Q: What does r2SCAN meta-GGA give for In7Sn4Bi (C2/m)?
A: The 450 nm reflectance is 85 %, the 550 nm reflectance is 83 %, the 633 nm reflectance is 82 % and the 650 nm reflectance is 81 %.

Task: estimate the r2SCAN meta-GGA result for Li4UPu3Se8 (R-3m).
Answer: convex hull distance ΔE_hull 0.0 meV per atom, cohesive energy 4.33 eV per atom, crystal density 6.91 g cm⁻³ and ΔEf with SOC -1.707 eV per atom

Q: What does r2SCAN meta-GGA give for Ba2ZnGa3Al4 (P-4m2)?
A: The electric field gradient (EFG) Vzz at barium nuclei is 3.79 ×10²¹ V/m², the (Vxx − Vyy)/Vzz at the Ba site is 0.66, the unsigned quadrupole coupling constant (QCC) of Ba is 21.6 MHz, the Ba NQR frequency ν_NQR (highest line) is 11.6 MHz, the electric field gradient (EFG) Vzz at zinc nuclei is -5.30 ×10²¹ V/m² and the (Vxx − Vyy)/Vzz at the Zn site is 0.00.

Q: What does r2SCAN meta-GGA give for MgAuP (P3m1)?
A: The Im ε_inter at ħω = 3 eV is 12 and the Im ε_inter at ħω = 5 eV is 11.